antiperovskite AlLu3C / PBEsol / density of states within about 0.2 eV of the Fermi level 0.216 states/eV per atom / shear modulus (Hill average) 78.02 GPa / Young's modulus (Hill average) 183.2 GPa / elastic constant C11 210.5 GPa / elastic constant C12 35.23 GPa / elastic constant C44 72.19 GPa
Ga3NAs2 in I-4m2, No. 119, biaxially strained by +0.8% in the (001) plane / PET-OMat-S+D3(BJ) (machine-learned potential) / volume 18.7 Å³ per atom
Ga2Co3Mn in P-3m1, No. 164 / PBEsol / density of states within about 0.4 eV of the Fermi level 0.651 states/eV per atom / largest spin moment on one atom 2.798 μB
Ni6Fe6CoMn3 in I4mm, No. 107, uniaxial strain ∥ [001]: -1.5% / MACE-MPA-0 (machine-learned potential) / energy relative to the unstrained cell 1.094 meV/atom / uniaxial stress, positive in tension -1.974 GPa